Simulation summary

the reaction Al(N(CH3)3)* → Al* + N(CH3)3* on Rh(111) precovered with 9.9 AlCl per nm², 1.01 nm² cell
functional: rev-vdW-DF2
remark: this method puts whole depositions too far uphill; the surface itself rearranges; the layer rearranges into a higher form than its reference, and a lower one may exist; an adsorbed state may be short-lived
ΔEr (each adsorbed species calculated separately): -0.50 eV

decomposition of surface-bound CH₃CH₂CH₃ to surface-bound CH₃CH₂CH₂ and hydrogen adatom on Ir(100)
functional: rev-vdW-DF2
remark: not checked against measurements
ΔEr (each adsorbed species calculated separately): -0.37 eV